Simulation summary

Task: estimate the HSE03 result for the (10-10) surface of hexagonal intermetallic YCuPb (P63mc, #186) (15.8 Å film).
Answer: work function φ 4.37 eV

Q: What does r2SCAN give for the (100) surface of tetragonal GeLaPRu2 (I4mm, #107) (6.2 Å film)?
A: The work function φ is 4.00 eV.

Q: What does PBEsol give for the (11-20) surface of hexagonal ordered RhZn2Ge0.5Si0.5 (P-6m2, #187) (4.1 Å film)?
A: The work function φ is 4.70 eV.

Task: estimate the LDA result for a film, in (001) orientation, of intermetallic Li2CuSn2 (about 10 Å thick, with In for the outermost Li).
Answer: work function φ 4.53 eV

Task: estimate the r2SCAN result for the (110) surface of tetragonal intermetallic CrIr2Zn (P4/mmm, #123) (9.6 Å film).
Answer: work function φ 4.99 eV

Q: What does r2SCAN give for the (110) surface of cubic cesium thallium manganese chloride (Cs2TlMnCl6) (Fm-3m, #225) (11.2 Å film)?
A: The work function φ is 5.61 eV.

Q: What does r²SCAN+SOC give for the (100) surface of Zr3Se2 (I4/mmm) (7.3 Å film)?
A: The work function φ is 3.62 eV.

Task: estimate the PBEsol result for the (001) surface of AlBiS2 (P2/c) (11.8 Å film) (remark: doubtful).
Answer: work function φ 4.42 eV

Q: What does r2SCAN give for the (11-20) surface of trigonal hafnium titanium molybdenum nitride (HfTi2MoN4) (P-3m1, #164) (5.9 Å film) (remark: doubtful: the cells may differ in a second way, such as a distortion that only some of them made, so their differences needn't come from the stated change)?
A: The work function φ is 3.20 eV.

Task: estimate the HSE06 result for the (100) surface of tetragonal intermetallic RhAg2Zn5 (I4/mmm, #139) (5.9 Å film).
Answer: work function φ 4.22 eV

Q: What does PBEsol give for the (110) surface of cubic intermetallic MgYCu2 (Fm-3m, #225) (7.0 Å film)?
A: The work function φ is 3.25 eV.

Task: estimate the PBEsol result for the (101) surface of YNi2Cu4 (I4/mmm) (3.8 Å film).
Answer: work function φ 4.77 eV

Task: estimate the HSE06 result for the (001) surface of tetragonal zirconium tantalum carbide (ZrTaC2) (P4/nmm, #129) (9.1 Å film).
Answer: work function φ 3.14 eV

Task: estimate the PBEsol result for the (11-20) surface of rhombohedral intermetallic Rh2Co4Pt (R3m, #160) (5.2 Å film).
Answer: work function φ 4.73 eV

Task: estimate the HSE06 result for the (110) surface of tetragonal intermetallic NbAu4 (I4/m, #87) (9.0 Å film).
Answer: work function φ 5.11 eV

Task: estimate the HSE06 result for the (0001) surface of MnPt3 (P63/mmc) (6.8 Å film) (remark: doubtful).
Answer: work function φ 5.29 eV

Q: What does r²SCAN+D3(BJ) give for the (110) surface of tetragonal intermetallic Zr4AuIn3 (P4/mmm, #123) (4.4 Å film)?
A: The work function φ is 3.97 eV.

Task: estimate the r2SCAN result for the (0001) surface of MgNi3 (P63/mmc) (8.2 Å film).
Answer: work function φ 4.35 eV

Task: estimate the rMS-RPBEl result for the (110) surface of orthorhombic GePtS (Pca21, #29) (8.3 Å film).
Answer: work function φ 5.13 eV

Task: estimate the LDA result for the (110) surface of tetragonal intermetallic Zr2MoCu (P4/mmm, #123) (7.1 Å film).
Answer: work function φ 4.00 eV

Q: What does r2SCAN give for the (101) surface of tetragonal intermetallic Sc3Pt2In (P4/mmm, #123) (12.6 Å film)?
A: The work function φ is 3.77 eV.

Task: estimate the PBEsol result for the (110) surface of NiCuZnAl (F-43m) (8.2 Å film).
Answer: work function φ 4.76 eV

Task: estimate the r2SCAN result for the (11-20) surface of NiCuAl3 (R3m) (4.2 Å film).
Answer: work function φ 4.50 eV

Task: estimate the PBEsol result for the (10-10) surface of trigonal intermetallic CoNi2Ga6 (P-3m1, #164) (13.8 Å film).
Answer: work function φ 4.45 eV

Q: What does PBEsol give for the (110) surface of tetragonal intermetallic Co2NiGa3 (P4/mmm, #123) (5.9 Å film)?
A: The work function φ is 4.89 eV.

Q: What does HSE06 give for the (110) surface of tetragonal intermetallic Sc5Pd4Zn (P4/mmm, #123) (9.2 Å film)?
A: The work function φ is 3.59 eV.

Q: What does WC give for the (110) surface of V3Mo (Fm-3m) (4.2 Å film)?
A: The work function φ is 4.25 eV.

Task: estimate the r2SCAN result for the (010) surface of MnAlB (C2/m) (8.7 Å film).
Answer: work function φ 4.61 eV

Task: estimate the BEEF-vdW result for the (110) surface of tetragonal intermetallic Co4PdAl5 (P4/mmm, #123) (4.0 Å film).
Answer: work function φ 4.93 eV

Experimentally, Ir (Fm-3m) has a work function of 5.27 eV (thermionic).
Q: What does optPBE-vdW give for the (0001) surface of hexagonal Ir (iridium) (P63/mmc, #194) (4.4 Å film)?
A: The work function φ is 5.62 eV.

Q: What does HSE12s give for the (001) surface of tetragonal intermetallic WCr (P4/nmm, #129) (18.0 Å film)?
A: The work function φ is 4.32 eV.

Task: estimate the r²SCAN+rVV10 result for the (11-20) surface of rhombohedral C2N2NbTi3 (R3m, #160) (7.6 Å film).
Answer: work function φ 3.47 eV